We ran r2SCAN+U on triclinic MgMnP$_2$O$_7$ (P$\bar{1}$) and found that its separation of the two highest valence bands in the VBM spin channel is 0.00 eV.